DFT (r2SCAN) run on InGaZnO4:Ge (R3m, 11.1% substitution on the Zn site, [Ge] = 1.4×10²¹ cm⁻³), crystal with Ga and Zn in separate layers, periodic array of neutral dopants, at the undoped r2SCAN lattice, no spin-orbit coupling (remark: the same calculation in HSE06 missed its lab check) finished: computed ΔEg on doping (host-like band edges) = -0.026 eV
LAK on r²SCAN geometries run on 1.0×10²¹ cm⁻³ B-doped SiC (polytype 4H, P63mc, C-site dopant fraction 2.08%), periodic array of neutral dopants, site beside 4 Si (quasi-cubic), at the undoped r2SCAN lattice, site symmetry 3m, no spin-orbit coupling (remark: the same calculation in HSE06 missed its lab check; another form is close in energy, and other methods may prefer it) finished: computed ΔEg on doping (host-like band edges) = -0.149 eV
HSE06 on r²SCAN geometries run on InP (F-43m) with Te on 3.7% of the P sites (7.3×10²⁰ cm⁻³), periodic array of neutral dopants, at the undoped r2SCAN+rVV10 lattice, no spin-orbit coupling (remark: this method missed its lab check) finished: computed ΔEg on doping (host-like band edges) = -0.014 eV
LAK on r²SCAN geometries run on Al-substituted 4H-SiC (P63mc, dopant concentration 7.6×10²⁰ cm⁻³, 1.56% of C positions), periodic array of neutral dopants, site beside 4 Si (hexagonal), at the undoped r2SCAN lattice, site symmetry 3m, no spin-orbit coupling (remark: not checked against measurements; another form is close in energy, and other methods may prefer it) finished: computed ΔEg on doping (host-like band edges) = 0.095 eV
HSE06 on r²SCAN geometries run on F-43m phase of SiGe with Sn-for-Ge substitution at 6.25% of the Ge positions (doping level 1.5×10²¹ cm⁻³), ordered alloy, periodic array of neutral dopants, at the undoped r2SCAN lattice, no spin-orbit coupling (remark: this method missed its lab check) finished: computed ΔEg on doping (host-like band edges) = -0.041 eV
LAK on r²SCAN geometries run on Ge (Fd-3m) doped with 0.463 at.% substitutional C (2.0×10²⁰ cm⁻³), periodic array of neutral dopants, at the undoped r2SCAN lattice, no spin-orbit coupling, conduction band edge taken at L (remark: the same calculation in HSE06 missed its lab check; other states lie between the host-like edges) finished: computed ΔEg on doping (host-like band edges) = -0.029 eV
TASK on r²SCAN geometries run on heavily lanthanum-doped β-Ga2O3 (C2/m) with dopants occupying 8.33% of the gallium sites (3.2×10²¹ atoms/cm³), periodic array of neutral dopants, site beside 6 O, at the undoped r2SCAN lattice, no spin-orbit coupling (remark: the same calculation in HSE06 missed its lab check; other states lie between the host-like edges) finished: computed ΔEg on doping (host-like band edges) = 0.353 eV
DFT (r2SCAN) run on Zr-doped SnO2 (P42/mnm, 6.25% of Sn sites substituted, 1.7×10²¹ cm⁻³), periodic array of neutral dopants, at the undoped r2SCAN lattice, no spin-orbit coupling (remark: the same calculation in HSE06 missed its lab check) finished: computed ΔEg on doping (host-like band edges) = 0.282 eV
DFT (r2SCAN) run on crystalline InGaZnO4 (R3m) containing 7.7×10²⁰ cm⁻³ of substitutional Ti on 6.25% of the In positions, crystal with Ga and Zn in separate layers, periodic array of neutral dopants, at the undoped r2SCAN lattice, no spin-orbit coupling (remark: the same calculation in HSE06 missed its lab check) finished: computed ΔEg on doping (host-like band edges) = 0.017 eV
DFT (r2SCAN) run on InGaZnO4 (R3m) with Zr on 6.25% of the Zn sites (7.7×10²⁰ cm⁻³), crystal with Ga and Zn in separate layers, periodic array of neutral dopants, at the undoped r2SCAN lattice, no spin-orbit coupling (remark: the same calculation in HSE06 missed its lab check) finished: computed ΔEg on doping (host-like band edges) = 0.050 eV
TASK on r²SCAN geometries run on Si (Fd-3m) doped with 0.463 at.% substitutional Ge (2.3×10²⁰ cm⁻³), periodic array of neutral dopants, at the undoped r2SCAN lattice, no spin-orbit coupling (remark: the same calculation in HSE06 missed its lab check; the relaxation didn't fully converge) finished: computed ΔEg on doping (host-like band edges) = -0.001 eV
HSE06 on r²SCAN geometries run on 1.3×10²¹ cm⁻³ Sb-doped SiC (polytype 4H, P63mc, Si-site dopant fraction 2.78%), periodic array of neutral dopants, site beside 4 C (quasi-cubic), at the undoped r2SCAN lattice, site symmetry 3m, no spin-orbit coupling (remark: this method missed its lab check; another form is close in energy, and other methods may prefer it) finished: computed ΔEg on doping (host-like band edges) = -0.084 eV
TASK on r²SCAN geometries run on Si3Ge (P-4m2 phase) in which phosphorus substitutes for 2.08% of the germanium (2.5×10²⁰ P atoms per cubic centimeter), ordered alloy, periodic array of neutral dopants, at the undoped r2SCAN lattice, no spin-orbit coupling (remark: the same calculation in HSE06 missed its lab check) finished: computed ΔEg on doping (host-like band edges) = -0.030 eV
LAK on r²SCAN geometries run on 3C-SiC (space group F-43m) with 0.926% of the C atoms replaced by Al (4.5×10²⁰ cm⁻³), periodic array of neutral dopants, at the undoped r2SCAN lattice, no spin-orbit coupling (remark: not checked against measurements) finished: computed ΔEg on doping (host-like band edges) = 0.066 eV
DFT (r2SCAN) run on GaN (P63mc) with Be on 6.25% of the Ga sites (2.7×10²¹ cm⁻³), periodic array of neutral dopants, at the undoped r2SCAN lattice, no spin-orbit coupling (remark: the same calculation in HSE06 missed its lab check) finished: computed ΔEg on doping (host-like band edges) = 0.031 eV
DFT (r2SCAN) run on SiGe (F-43m) with Sb on 6.25% of the Si sites (1.5×10²¹ cm⁻³), ordered alloy, periodic array of neutral dopants, at the undoped r2SCAN lattice, no spin-orbit coupling (remark: the same calculation in HSE06 missed its lab check) finished: computed ΔEg on doping (host-like band edges) = -0.026 eV